Relaxed structures from a DFT study of these cases:
- a Si vacancy with added H near the interface of amorphous SiO2 on amorphous InGaZnO4
- a Si vacancy near the interface of amorphous SiO2 on amorphous InGaZnO4

They can include metastable forms and reference structures, such as a clean host or a free molecule. Learned potentials proposed many of the starting structures, and made any amorphous part.

A periodic cell (Ga20HIn20O150Si34Zn20, charge +1), relaxed in r2SCAN:
245
Lattice="11 0 0 0 11 0 0 0 26.3236" pbc="T T T"
O 4.764 10.331 0.039
Si 9.317 10.112 0.08
O 7.625 10.002 0.167
O 9.773 0.583 0.405
O 6.731 1.927 0.442
Zn 0.46 5.827 0.547
O 1.553 7.524 0.514
Zn 8.852 2.177 0.598
O 4.643 3.784 0.582
Ga 6.284 0.186 0.733
O 2.164 2.561 0.722
O 2.12 10.474 0.828
In 5.402 5.835 0.908
O 9.557 6.073 0.967
O 6.648 7.501 1.125
O 10.007 9.079 1.158
In 8.634 7.608 1.882
Ga 0.914 8.772 1.89
Zn 3.013 3.922 1.975
O 9.055 3.304 2.144
In 1.919 1.063 2.192
O 1.081 4.797 2.176
O 6.049 10.819 2.499
O 4.308 5.464 2.677
Zn 4.621 9.423 2.708
Ga 10.696 3.681 2.829
O 2.715 8.505 2.834
O 10.955 7.548 3.092
O 5.987 2.898 3.164
O 0.72 10.284 3.166
O 0.455 2.079 3.296
O 3.15 2.565 3.436
Zn 7.853 2.586 3.43
O 3.52 10.978 3.358
Zn 3.673 7.038 3.743
O 8.144 8.581 3.651
Ga 5.563 4.57 3.785
Zn 7.454 10.354 3.82
O 7.02 5.696 3.908
Zn 0.818 5.977 3.857
In 5.049 1.259 4.037
Ga 2.254 9.884 4.145
O 8.542 0.931 4.171
O 5.128 8.281 4.285
O 10.345 4.633 4.444
In 10.623 0.671 4.608
In 9.946 8.26 4.783
Zn 6.846 7.471 4.853
O 2.403 6.215 4.952
Ga 2.53 2.231 5.157
O 6.249 10.95 5.293
O 1.691 0.592 5.428
O 4.779 4.627 5.446
In 8.396 4.991 5.378
O 7.299 3.213 5.563
O 2.608 9.092 5.724
O 10.082 10.021 5.777
O 4.202 1.856 5.944
O 8.608 7 5.868
Zn 5.093 9.408 5.962
O 1.814 3.63 6.138
O 0.201 7.179 6.131
O 10.124 1.948 6.239
Zn 10.867 3.746 6.214
In 7.94 1.27 6.308
Ga 3.136 4.982 6.261
Ga 1.946 7.566 6.489
Ga 5.639 3.56 6.757
O 6.216 8.023 6.956
O 9.492 4.825 7.288
In 2.058 10.567 7.287
O 3.147 6.47 7.408
Ga 9.968 6.718 7.469
O 6.172 1.908 7.582
O 4.255 10.19 7.563
Ga 4.574 1.01 7.729
O 6.585 4.939 7.695
Zn 9.906 9.994 7.705
O 3.948 3.983 7.8
O 7.901 10.708 7.873
Zn 5.354 6.536 8.04
Ga 7.452 8.852 8.039
Zn 10.51 1.795 8.23
O 1.65 8.683 8.218
O 9.197 8.235 8.276
O 0.328 0.056 8.422
O 2.82 1.316 8.404
O 8.619 2.239 8.374
Ga 2.531 3.134 8.589
Ga 7.974 4.009 8.599
O 0.345 6.25 8.749
O 0.691 3.324 8.821
Ga 7.113 1.201 9.249
In 2.264 7.011 9.385
O 4.433 7.555 9.477
Ga 10.767 4.752 9.601
O 5.194 0.643 9.656
In 4.783 9.572 9.713
O 6.84 8.906 9.79
O 6.854 3.08 9.913
O 8.925 4.979 9.901
Zn 0.92 9.636 9.926
O 3.333 3.129 10.369
Zn 5.182 3.846 10.455
O 6.119 5.684 10.732
O 2.882 10.105 10.722
O 3.19 5.767 10.759
O 10.307 10.24 10.813
O 7.762 0.535 10.897
In 3.14 1.122 10.879
O 1.341 8.05 11.128
In 8.385 9.472 11.063
O 0.458 4.97 11.312
Ga 7.898 5.784 11.262
Ga 4.698 6.708 11.273
O 9.783 2.477 11.371
Zn 2.296 4.283 11.565
Ga 10.551 0.837 11.718
O 8.835 7.316 11.731
In 7.769 2.492 11.793
O 1.261 1.529 11.883
O 4.733 8.499 12.002
O 5.672 2.701 12.23
In 0.202 6.866 12.381
Zn 10.47 3.836 12.571
O 7.797 4.53 12.639
In 2.65 8.909 12.679
O 3.609 1.273 12.999
O 4.498 5.599 13.096
O 7.524 9.354 13.166
O 9.903 0.023 13.34
O 5.944 0.296 13.423
Si 5.106 1.706 13.432
Ga 5.65 9.414 13.367
O 2.334 4.143 13.51
O 2.18 6.859 13.466
O 10.255 5.493 13.639
Zn 8.578 7.804 13.697
O 10.432 8.399 13.675
In 6.082 4.352 13.823
O 6.363 7.203 13.829
O 1.387 10.187 13.75
Zn 7.912 0.148 13.932
In 1.811 1.97 13.925
Si 3.065 5.562 13.936
O 8.193 2.041 14.003
O 10.81 2.72 14.134
Si 10.845 9.909 14.108
O 4.138 9.252 14.456
O 5.27 2.681 14.705
O 6.425 6.412 14.816
Si 9.416 2.568 14.954
Si 9.633 5.472 15.135
O 8.497 6.658 15.207
O 8.924 4.046 15.449
O 3.455 5.6 15.512
O 10.38 10.08 15.668
O 2.212 1.697 15.852
Si 4.233 9.607 16.063
O 5.421 10.707 16.135
O 9.72 1.607 16.215
O 10.846 5.705 16.157
O 7.91 10.819 16.361
Si 9.521 0.055 16.625
O 2.902 10.255 16.695
O 4.791 8.316 16.835
H 7.338 6.742 16.988
Si 2.536 0.81 17.127
O 4.408 3.78 17.115
Si 3.466 5.081 17.058
Si 6.525 0.229 17.182
O 6.325 1.82 17.384
O 6.585 6.354 17.445
O 1.934 4.792 17.513
Si 0.471 5.489 17.618
Si 5.326 7.24 17.93
O 3.81 1.384 17.975
Si 4.957 2.522 17.959
O 4.102 6.182 18.067
O 1.289 0.798 18.158
O 0.602 6.982 18.233
O 9.89 10.772 18.155
O 10.477 4.585 18.516
O 6.477 10.484 18.613
Si 10.94 0.68 19.018
O 10.143 2.068 19.231
O 5.773 8.043 19.28
O 5.346 3.038 19.446
O 2.605 8.172 19.523
Si 1.194 7.388 19.668
Si 10.305 3.573 19.766
Si 5.884 9.582 19.825
O 4.361 9.972 20.236
O 0.259 0.011 20.439
O 3.1 3.93 20.426
O 1.442 6.038 20.504
O 0.189 8.374 20.468
O 0.618 3.567 20.688
Si 4.683 3.819 20.683
O 9.053 4.038 20.7
O 5.214 5.348 20.833
Si 3.343 8.854 20.801
Si 1.784 4.58 21.077
O 6.732 9.785 21.178
Si 0.618 9.704 21.308
O 4.063 7.681 21.674
O 2.199 9.602 21.663
Si 5.008 6.417 22.032
O 4.949 3.017 22.056
Si 8.802 3.943 22.296
O 6.487 6.946 22.361
O 7.524 3.015 22.587
O 1.927 4.751 22.67
O 10.842 9.783 22.701
Si 6.759 10.355 22.721
O 6.061 0.812 22.841
O 8.899 8.029 22.828
Si 6.089 2.407 23.02
O 10.155 3.419 23.004
O 8.531 5.402 23.013
O 8.342 10.6 23.029
Si 7.841 6.878 23.199
O 4.369 5.607 23.312
Si 9.434 9.469 23.382
O 6.11 9.341 23.779
Si 2.92 5.1 23.882
O 5.743 2.837 24.547
Si 10.572 3.457 24.574
O 2.356 6.388 24.709
O 0.748 2.378 24.818
O 2.973 3.742 24.781
O 7.553 6.928 24.805
O 9.677 9.442 24.971
O 2.998 0.962 25.134
O 2.826 9.128 25.076
O 10.907 4.955 25.153
O 9.138 3.194 25.328
Si 2.255 2.412 25.427
In 8.7 5.288 25.622
In 6.188 8.484 25.612
Si 2.75 7.613 25.698
Si 3.158 10.513 25.897
Si 5.942 3.226 26.104
O 4.305 7.316 26.172
O 6.867 4.573 26.29

A periodic cell (Ga20HIn20O150Si34Zn20, charge +1, net moment 2 μB), relaxed in r2SCAN:
245
Lattice="11 0 0 0 11 0 0 0 26.3236" pbc="T T T"
O 4.774 10.329 0.035
Si 9.333 10.116 0.075
O 7.639 10.004 0.159
O 9.785 0.585 0.412
O 6.737 1.927 0.429
Zn 0.471 5.824 0.547
O 1.564 7.52 0.51
Zn 8.859 2.178 0.59
O 4.652 3.791 0.578
Ga 6.294 0.185 0.726
O 2.177 2.556 0.719
O 2.13 10.47 0.824
In 5.412 5.841 0.914
O 9.569 6.071 0.968
O 6.656 7.51 1.126
O 10.019 9.078 1.15
In 8.645 7.609 1.875
Ga 0.924 8.768 1.884
Zn 3.022 3.92 1.971
O 9.066 3.298 2.142
In 1.927 1.058 2.188
O 1.089 4.791 2.174
O 6.058 10.814 2.492
O 4.315 5.46 2.678
Zn 4.632 9.417 2.704
Ga 10.707 3.672 2.828
O 2.729 8.499 2.829
O 10.966 7.546 3.09
O 5.995 2.889 3.159
O 0.73 10.278 3.16
O 0.467 2.071 3.299
O 3.157 2.564 3.436
Zn 7.861 2.576 3.423
O 3.529 10.972 3.354
O 8.153 8.577 3.646
Zn 3.678 7.033 3.746
Ga 5.57 4.56 3.78
Zn 7.463 10.348 3.814
O 7.027 5.684 3.898
Zn 0.822 5.971 3.854
In 5.057 1.251 4.033
Ga 2.263 9.877 4.139
O 8.55 0.923 4.168
O 5.139 8.273 4.287
O 10.36 4.618 4.447
In 10.629 0.66 4.606
Zn 6.857 7.46 4.844
In 9.952 8.253 4.782
O 2.41 6.199 4.948
Ga 2.535 2.221 5.153
O 6.259 10.944 5.289
O 1.697 0.582 5.423
O 4.79 4.619 5.444
In 8.407 4.977 5.365
O 7.305 3.205 5.56
O 2.6 9.076 5.715
O 10.088 10.012 5.779
O 4.208 1.848 5.938
O 8.608 6.987 5.856
Zn 5.112 9.398 5.962
O 0.2 7.154 6.12
O 10.127 1.938 6.236
O 1.83 3.611 6.165
Zn 10.875 3.736 6.223
In 7.944 1.259 6.307
Ga 3.149 4.975 6.257
Ga 1.942 7.552 6.488
Ga 5.652 3.55 6.753
O 6.222 8.017 6.971
O 9.486 4.811 7.285
In 2.057 10.548 7.279
O 3.15 6.458 7.405
Ga 9.965 6.702 7.461
O 4.252 10.18 7.55
O 6.178 1.898 7.576
Ga 4.579 1 7.717
O 6.583 4.926 7.708
Zn 9.901 9.98 7.711
O 3.966 3.973 7.807
O 7.897 10.696 7.88
Zn 5.351 6.529 8.032
Ga 7.454 8.84 8.067
Zn 10.509 1.776 8.225
O 1.64 8.663 8.203
O 9.198 8.216 8.269
O 0.331 0.041 8.416
O 2.817 1.306 8.386
O 8.621 2.221 8.375
Ga 2.516 3.127 8.548
Ga 7.977 3.992 8.602
O 0.343 6.231 8.738
O 0.677 3.313 8.801
Ga 7.119 1.175 9.251
In 2.253 6.997 9.382
O 4.426 7.551 9.469
O 5.194 0.632 9.638
Ga 10.762 4.738 9.599
In 4.777 9.565 9.699
O 6.836 8.897 9.815
O 6.855 3.063 9.914
O 8.919 4.978 9.901
Zn 0.89 9.614 9.914
O 3.312 3.12 10.337
Zn 5.16 3.84 10.353
O 6.103 5.672 10.737
O 3.192 5.752 10.748
O 2.865 10.088 10.692
In 3.092 1.111 10.823
O 10.267 10.224 10.78
O 7.747 0.507 10.913
O 1.321 8.035 11.114
In 8.36 9.435 11.142
O 0.463 4.956 11.299
Ga 7.886 5.768 11.261
Ga 4.684 6.713 11.255
O 9.753 2.48 11.356
Zn 2.297 4.267 11.555
Ga 10.506 0.827 11.681
O 1.225 1.515 11.834
In 7.748 2.458 11.809
O 8.78 7.303 11.78
O 4.705 8.498 12
O 5.62 2.681 12.182
In 0.186 6.848 12.382
Zn 10.478 3.82 12.567
O 7.749 4.519 12.647
In 2.61 8.919 12.661
O 3.577 1.209 12.949
O 4.507 5.674 13.115
O 7.443 9.258 13.271
Ga 5.594 9.476 13.32
O 9.848 10.993 13.298
O 5.948 0.308 13.366
Si 5.059 1.679 13.385
O 2.374 4.138 13.491
O 2.168 6.869 13.454
O 10.25 5.47 13.623
O 10.46 8.412 13.623
In 5.987 4.288 13.698
O 1.372 10.253 13.72
Zn 8.589 7.745 13.806
In 1.781 1.889 13.893
Si 3.048 5.576 13.934
Zn 7.893 0.106 13.99
O 8.177 2.019 14.015
O 10.804 2.66 14.099
Si 10.831 9.914 14.07
O 4.129 9.272 14.457
O 6.121 7.197 14.636
O 5.207 2.652 14.658
Si 9.417 2.565 14.946
Si 9.701 5.482 15.164
O 6.146 6.117 15.184
O 8.973 4.044 15.443
O 8.664 6.689 15.353
O 3.409 5.62 15.517
O 10.382 10.083 15.634
O 2.236 1.703 15.822
O 0.013 5.562 16.106
Si 4.251 9.637 16.061
O 5.436 10.744 16.107
O 9.728 1.602 16.21
O 7.922 10.811 16.356
Si 9.539 0.05 16.611
O 2.924 10.276 16.704
O 4.838 8.364 16.848
H 7.501 6.822 16.911
Si 2.554 0.839 17.113
O 4.486 3.806 17.065
Si 3.529 5.1 17.057
Si 6.539 0.243 17.171
O 6.358 1.835 17.37
O 6.761 6.527 17.468
O 2.037 4.799 17.611
Si 0.544 5.447 17.609
O 3.829 1.425 17.95
Si 4.991 2.547 17.934
Si 5.421 7.299 17.93
O 4.245 6.189 18.025
O 1.305 0.837 18.141
O 9.923 10.761 18.136
O 0.613 6.957 18.204
O 10.533 4.555 18.503
O 6.465 10.504 18.604
Si 10.96 0.682 19.003
O 10.143 2.055 19.238
O 5.802 8.068 19.312
O 5.363 3.06 19.426
O 2.613 8.14 19.509
Si 1.189 7.373 19.645
Si 10.334 3.561 19.76
Si 5.886 9.614 19.834
O 4.352 9.97 20.228
O 0.294 0.005 20.415
O 3.125 3.959 20.425
O 0.187 8.373 20.431
O 1.417 6.032 20.504
O 0.648 3.539 20.685
Si 4.707 3.83 20.673
O 9.088 4.05 20.69
O 5.256 5.351 20.831
Si 3.346 8.834 20.785
Si 1.793 4.579 21.072
O 6.731 9.836 21.183
Si 0.624 9.693 21.283
O 4.074 7.671 21.663
O 2.199 9.57 21.651
O 4.97 3.015 22.04
Si 5.026 6.416 22.029
Si 8.823 3.953 22.284
O 6.497 6.959 22.371
O 7.543 3.025 22.569
O 1.935 4.751 22.666
O 10.845 9.786 22.673
Si 6.768 10.375 22.735
O 8.907 8.038 22.829
O 6.074 0.83 22.878
Si 6.108 2.427 23.018
O 10.171 3.426 23
O 8.546 5.41 23.004
O 8.353 10.611 23.038
Si 7.855 6.883 23.2
O 4.381 5.601 23.303
Si 9.446 9.478 23.376
O 6.12 9.348 23.781
Si 2.932 5.097 23.875
O 5.766 2.882 24.539
Si 10.583 3.457 24.57
O 2.37 6.383 24.706
O 0.755 2.376 24.818
O 2.983 3.737 24.774
O 7.568 6.928 24.808
O 9.704 9.455 24.964
O 3.007 0.959 25.129
O 2.837 9.125 25.072
O 10.917 4.953 25.154
O 9.146 3.194 25.32
Si 2.265 2.409 25.423
In 8.712 5.287 25.622
In 6.197 8.484 25.608
Si 2.762 7.61 25.694
Si 3.168 10.51 25.893
Si 5.955 3.237 26.105
O 4.316 7.315 26.17
O 6.886 4.576 26.315

A periodic cell (Ga20HIn20O150Si34Zn20, net moment 1 μB), relaxed in r2SCAN:
245
Lattice="11 0 0 0 11 0 0 0 26.3236" pbc="T T T"
O 4.791 10.318 0.026
Si 9.342 10.106 0.07
O 7.65 9.995 0.159
O 9.793 0.576 0.406
O 6.745 1.913 0.415
O 1.577 7.505 0.512
Zn 8.864 2.164 0.611
O 4.667 3.778 0.56
Zn 0.485 5.807 0.559
Ga 6.304 0.176 0.731
O 2.192 2.544 0.717
O 2.147 10.465 0.823
In 5.431 5.821 0.923
O 9.582 6.059 0.966
O 6.675 7.488 1.131
O 10.032 9.062 1.134
In 8.667 7.595 1.886
Ga 0.935 8.749 1.899
Zn 3.019 3.911 1.982
O 9.047 3.296 2.148
In 1.934 1.048 2.194
O 1.088 4.776 2.179
O 6.067 10.8 2.492
O 4.311 5.443 2.67
Zn 4.644 9.404 2.73
Ga 10.695 3.663 2.828
O 2.729 8.49 2.834
O 5.985 2.874 3.144
O 10.953 7.533 3.085
O 0.736 10.266 3.159
O 0.441 2.048 3.265
O 3.148 2.542 3.427
O 3.541 10.959 3.355
Zn 7.855 2.577 3.454
O 8.156 8.57 3.641
Ga 5.564 4.542 3.785
Zn 3.681 7.021 3.751
Zn 7.469 10.34 3.824
O 7.017 5.672 3.896
Zn 0.806 5.959 3.88
In 5.065 1.239 4.045
O 8.553 0.913 4.172
Ga 2.267 9.879 4.15
O 5.141 8.257 4.296
O 10.34 4.613 4.434
In 10.634 0.658 4.613
In 9.949 8.251 4.788
O 2.406 6.203 4.942
Zn 6.858 7.45 4.858
Ga 2.549 2.219 5.162
O 6.259 10.923 5.29
O 1.708 0.576 5.415
O 4.772 4.604 5.436
In 8.387 4.965 5.378
O 7.296 3.18 5.535
O 2.612 9.075 5.719
O 8.604 6.979 5.84
O 10.096 10.008 5.782
O 4.221 1.848 5.94
Zn 5.113 9.383 5.99
O 1.809 3.628 6.092
O 0.203 7.144 6.106
O 10.132 1.933 6.235
Zn 10.871 3.733 6.22
In 7.949 1.252 6.321
Ga 3.131 4.973 6.26
Ga 1.94 7.558 6.494
Ga 5.612 3.523 6.755
O 6.233 8.004 6.98
O 9.493 4.804 7.257
In 2.073 10.551 7.293
O 3.155 6.465 7.397
Ga 9.972 6.688 7.457
O 6.175 1.884 7.577
O 4.256 10.163 7.572
O 6.575 4.905 7.676
Zn 9.914 9.972 7.723
Ga 4.588 0.973 7.763
O 3.93 3.966 7.786
O 7.901 10.687 7.882
Zn 5.346 6.52 8.048
Ga 7.458 8.83 8.089
Zn 10.516 1.782 8.239
O 9.206 8.208 8.245
O 1.626 8.664 8.195
O 0.338 0.047 8.41
O 2.829 1.305 8.385
O 8.62 2.214 8.36
Ga 2.54 3.113 8.616
Ga 7.946 3.974 8.607
O 0.35 6.218 8.717
O 0.695 3.316 8.804
Ga 7.127 1.156 9.262
In 2.249 7.012 9.381
O 4.431 7.545 9.48
Ga 10.755 4.737 9.595
O 5.21 0.612 9.656
O 8.91 4.993 9.847
O 6.869 8.884 9.839
In 4.809 9.545 9.8
O 6.851 3.042 9.907
Zn 0.913 9.636 9.942
O 3.335 3.103 10.379
Zn 5.191 3.814 10.491
O 3.17 5.722 10.694
O 2.875 10.107 10.724
O 6.113 5.664 10.757
O 10.287 10.247 10.786
O 7.753 0.487 10.913
In 3.135 1.113 10.938
O 1.329 8.042 11.114
In 8.392 9.423 11.194
O 9.772 2.477 11.325
O 0.409 4.972 11.306
Ga 7.91 5.775 11.251
Ga 4.659 6.675 11.277
Zn 2.244 4.276 11.537
Ga 10.54 0.845 11.704
O 8.858 7.282 11.743
In 7.767 2.426 11.806
O 1.251 1.545 11.869
O 4.698 8.476 12.012
O 5.67 2.652 12.202
In 0.133 6.882 12.366
Zn 10.352 3.874 12.574
O 7.851 4.461 12.576
In 2.614 8.917 12.7
O 3.592 1.312 13.048
O 4.437 5.541 13.006
O 7.505 9.271 13.244
O 9.838 0.018 13.292
Si 5.118 1.697 13.446
O 2.161 6.865 13.445
O 5.903 0.253 13.466
O 2.271 4.156 13.477
Ga 5.629 9.288 13.474
O 10.416 8.422 13.63
In 6.096 4.411 13.749
O 10.237 5.514 13.667
O 1.34 10.25 13.704
In 1.773 2.027 13.922
Si 3.031 5.556 13.892
O 6.673 6.59 13.933
Zn 8.548 7.694 13.888
Zn 7.858 0.106 13.958
O 8.157 2.017 14.023
O 10.752 2.683 14.081
Si 10.804 9.923 14.061
O 5.72 7.4 14.354
O 4.002 9.351 14.459
O 5.323 2.731 14.67
Si 9.386 2.571 14.952
Si 9.75 5.475 15.225
O 8.953 4.056 15.458
O 3.471 5.576 15.452
O 8.793 6.715 15.525
O 10.358 10.1 15.628
O 2.152 2.043 15.889
O 0.113 5.43 16.108
Si 4.029 9.749 16.052
O 9.693 1.61 16.221
O 5.365 10.668 16.178
O 7.888 10.802 16.355
H 7.458 7.101 16.538
O 2.717 10.544 16.524
Si 9.501 0.051 16.602
O 6.646 7.607 16.766
O 4.523 3.763 17.026
Si 3.652 5.11 16.991
O 4.249 8.512 17.048
Si 2.447 1.054 17.095
Si 6.507 0.192 17.177
O 6.325 1.785 17.372
Si 0.632 5.399 17.615
O 2.185 4.92 17.662
Si 5.364 7.536 17.715
O 4.575 6.135 17.841
Si 4.983 2.526 17.931
O 3.764 1.468 17.973
O 1.215 1.019 18.145
O 9.903 10.766 18.128
O 0.555 6.907 18.222
O 10.666 4.444 18.503
O 6.477 10.513 18.641
Si 10.906 0.7 19.01
O 5.823 8.046 19.209
O 10.038 2.022 19.348
O 5.365 3.054 19.418
O 2.597 8.013 19.532
Si 1.14 7.312 19.66
Si 10.368 3.527 19.795
Si 5.886 9.562 19.81
O 4.34 9.894 20.195
O 3.142 4 20.434
O 0.163 8.348 20.43
O 0.322 10.972 20.377
O 1.307 5.971 20.537
O 0.685 3.444 20.722
Si 4.721 3.822 20.669
O 9.149 4.121 20.708
O 5.31 5.323 20.846
Si 3.344 8.761 20.766
Si 1.785 4.543 21.094
O 6.704 9.765 21.184
Si 0.628 9.668 21.262
O 2.202 9.516 21.627
O 4.09 7.628 21.666
O 4.97 2.987 22.029
Si 5.052 6.386 22.037
Si 8.84 3.959 22.289
O 6.514 6.945 22.392
O 7.553 3.024 22.527
O 1.943 4.73 22.684
O 10.857 9.785 22.656
Si 6.77 10.344 22.718
O 6.096 0.812 22.846
O 8.932 8.019 22.829
Si 6.125 2.409 22.994
O 10.175 3.41 23.011
O 8.555 5.396 23.044
O 8.359 10.587 22.997
Si 7.873 6.878 23.219
O 4.401 5.57 23.308
Si 9.46 9.471 23.36
O 6.135 9.34 23.793
Si 2.95 5.077 23.884
O 5.795 2.862 24.518
Si 10.597 3.439 24.58
O 2.394 6.367 24.712
O 0.772 2.359 24.815
O 3.003 3.715 24.776
O 7.594 6.936 24.825
O 9.711 9.465 24.948
O 3.023 0.944 25.124
O 2.851 9.109 25.076
O 10.937 4.935 25.159
O 9.164 3.175 25.333
Si 2.28 2.392 25.425
In 8.729 5.273 25.625
In 6.209 8.476 25.624
Si 2.779 7.595 25.703
Si 3.184 10.497 25.895
Si 5.968 3.224 26.087
O 4.332 7.302 26.179
O 6.897 4.566 26.292

A periodic cell (Ga20HIn20O150Si34Zn20, charge -1), relaxed in r2SCAN:
245
Lattice="11 0 0 0 11 0 0 0 26.3236" pbc="T T T"
Si 9.354 10.074 0.054
O 7.664 9.968 0.15
O 9.808 0.55 0.348
O 6.773 1.892 0.429
O 1.584 7.512 0.518
Zn 8.895 2.135 0.634
O 4.68 3.749 0.555
Zn 0.496 5.799 0.563
Ga 6.325 0.154 0.734
O 2.209 2.554 0.713
O 2.234 10.498 0.827
In 5.428 5.793 0.912
O 9.592 6.052 0.949
O 6.687 7.449 1.107
O 10.043 9.041 1.127
In 8.673 7.573 1.884
Ga 0.936 8.712 1.942
Zn 2.992 3.919 2.01
O 9.032 3.301 2.135
In 1.959 1.051 2.204
O 1.077 4.777 2.182
O 6.061 10.746 2.48
O 4.304 5.427 2.659
Ga 10.678 3.664 2.834
Zn 4.642 9.376 2.787
O 2.734 8.474 2.857
O 5.959 2.838 3.116
O 10.942 7.514 3.104
O 0.756 10.257 3.14
O 0.407 2.026 3.208
O 3.112 2.54 3.438
O 3.555 10.945 3.387
Zn 7.853 2.595 3.469
O 8.147 8.546 3.618
Ga 5.553 4.506 3.774
Zn 3.664 6.991 3.783
Zn 7.484 10.318 3.814
O 7.013 5.621 3.89
Zn 0.787 5.943 3.929
O 8.558 0.892 4.133
In 5.095 1.204 4.066
Ga 2.263 9.88 4.178
O 5.136 8.213 4.338
O 10.331 4.602 4.438
In 10.636 0.653 4.592
Zn 6.849 7.404 4.838
In 9.913 8.223 4.813
O 2.405 6.16 4.957
Ga 2.568 2.21 5.189
O 6.277 10.864 5.287
O 1.709 0.567 5.404
O 7.324 3.118 5.449
O 4.765 4.57 5.428
In 8.334 4.951 5.475
O 2.564 9.045 5.734
O 8.549 6.979 5.828
O 10.075 10.007 5.757
O 4.245 1.844 5.924
Zn 5.147 9.317 6.05
O 0.173 7.122 6.118
O 10.148 1.936 6.207
O 1.853 3.595 6.187
Zn 10.899 3.742 6.208
In 7.976 1.225 6.305
Ga 3.162 4.987 6.307
Ga 1.891 7.555 6.564
Ga 5.627 3.493 6.735
O 6.23 7.952 7.087
O 9.565 4.81 7.244
In 2.08 10.543 7.309
O 6.206 1.853 7.516
O 6.728 4.842 7.526
O 3.016 6.415 7.465
Ga 10.009 6.668 7.527
O 4.247 10.169 7.551
Zn 9.932 9.963 7.707
Ga 4.602 0.976 7.762
O 4.012 3.963 7.834
O 7.918 10.681 7.887
Ga 7.467 8.837 8.119
Zn 10.539 1.799 8.219
O 9.218 8.211 8.221
O 1.604 8.669 8.222
O 2.832 1.333 8.318
O 0.331 0.058 8.388
O 8.645 2.186 8.351
Zn 5.637 6.47 8.377
Ga 2.522 3.129 8.565
Ga 7.968 3.929 8.623
O 0.681 3.327 8.828
O 0.361 6.232 8.795
Ga 7.145 1.116 9.248
In 2.289 7.022 9.447
O 4.409 7.608 9.54
O 5.24 0.625 9.612
Ga 10.746 4.742 9.653
O 6.807 2.998 9.833
O 8.898 4.997 9.82
In 4.765 9.598 9.812
O 6.86 8.91 9.858
Zn 0.894 9.68 9.958
Zn 5.125 3.844 10.337
O 6.08 5.664 10.25
O 3.243 3.147 10.361
O 2.785 10.225 10.65
O 3.248 5.79 10.818
O 10.284 10.315 10.813
O 7.742 0.497 10.943
In 3.025 1.194 11.006
O 1.319 8.074 11.127
Ga 7.83 5.924 11.174
In 8.41 9.408 11.201
O 9.701 2.543 11.335
Ga 4.81 6.718 11.348
O 0.377 5.003 11.373
O 9.041 7.352 11.437
Zn 2.233 4.368 11.578
Ga 10.475 0.924 11.71
In 7.671 2.488 11.754
O 1.178 1.612 11.95
O 4.608 8.74 11.968
O 5.59 2.835 12.13
In 0.003 6.975 12.326
O 6.548 6.952 12.292
O 7.843 4.515 12.439
Zn 10.134 4.015 12.58
In 2.584 8.89 12.692
O 3.542 1.505 13.09
O 4.431 5.696 13.154
O 9.851 0.134 13.339
O 7.423 9.418 13.302
Ga 5.566 9.616 13.307
O 5.865 0.496 13.421
Si 5.072 1.949 13.414
O 2.268 4.244 13.526
O 2.085 6.929 13.514
O 10.233 8.512 13.63
O 10.072 5.675 13.698
O 6.746 6.775 13.737
O 1.321 10.182 13.699
In 6.206 4.675 13.816
Zn 7.856 0.234 13.91
O 8.12 2.121 14.017
In 1.692 2.197 13.951
Si 2.999 5.65 13.964
O 10.686 2.881 14.121
Zn 8.408 7.842 14.102
Si 10.773 9.972 14.058
O 4.119 9.315 14.457
O 5.352 2.971 14.631
Si 9.317 2.69 14.966
Si 9.649 5.579 15.264
O 8.804 4.168 15.454
O 3.349 5.65 15.559
O 10.4 10.192 15.643
O 8.762 6.833 15.706
O 2.111 1.907 15.888
Si 4.149 9.708 16.042
O 0.028 5.41 16.107
O 9.657 1.712 16.225
O 5.404 10.73 16.15
O 7.91 10.853 16.336
Si 9.514 0.14 16.586
H 7.369 6.763 16.552
O 2.814 10.427 16.584
O 6.439 6.561 16.838
O 4.524 8.449 16.948
Si 2.476 0.952 17.095
O 4.475 3.81 17.087
Si 3.509 5.096 17.068
Si 6.536 0.244 17.159
O 6.334 1.833 17.364
Si 0.539 5.368 17.613
O 2.037 4.75 17.67
Si 5.345 7.299 17.738
O 3.786 1.447 17.942
Si 4.972 2.542 17.927
O 4.213 6.178 18.051
O 9.888 10.813 18.115
O 1.269 0.906 18.18
O 0.568 6.891 18.188
O 10.523 4.501 18.531
O 6.526 10.513 18.6
Si 10.923 0.683 19.017
O 5.972 7.991 19.099
O 10.087 2.027 19.336
O 5.356 3.008 19.435
O 2.591 8.071 19.454
Si 1.168 7.317 19.61
Si 5.956 9.502 19.729
Si 10.327 3.539 19.805
O 4.407 9.832 20.098
O 0.187 8.33 20.408
O 0.275 10.955 20.405
O 3.136 3.938 20.468
O 1.4 5.995 20.497
O 0.655 3.506 20.712
Si 4.719 3.776 20.685
O 9.095 4.065 20.735
Si 3.369 8.759 20.698
O 5.307 5.279 20.84
Si 1.794 4.557 21.086
O 6.743 9.701 21.127
Si 0.651 9.644 21.251
O 4.107 7.606 21.582
O 2.243 9.534 21.568
O 4.982 2.95 22.046
Si 5.055 6.367 22.008
Si 8.829 3.912 22.322
O 6.524 6.907 22.361
O 7.56 2.965 22.58
O 1.925 4.761 22.678
O 10.907 9.704 22.666
Si 6.809 10.285 22.663
O 6.118 0.748 22.794
O 8.951 7.964 22.808
O 8.402 10.535 22.932
Si 6.126 2.34 23.005
O 10.183 3.384 23.021
O 8.54 5.354 23.064
Si 7.87 6.847 23.213
O 4.386 5.585 23.287
Si 9.486 9.415 23.341
O 6.192 9.28 23.745
Si 2.937 5.1 23.878
O 5.778 2.76 24.532
Si 10.615 3.427 24.59
O 2.39 6.395 24.7
O 0.799 2.354 24.809
O 3.005 3.74 24.767
O 7.591 6.92 24.813
O 9.705 9.417 24.931
O 3.057 0.965 25.103
O 2.862 9.123 25.073
O 10.954 4.928 25.152
Si 2.305 2.404 25.426
O 9.191 3.158 25.351
In 8.732 5.252 25.624
In 6.216 8.465 25.613
Si 2.782 7.612 25.707
Si 3.227 10.517 25.877
Si 5.976 3.184 26.087
O 6.888 4.543 26.236
O 4.335 7.298 26.173
O 4.846 10.322 26.265
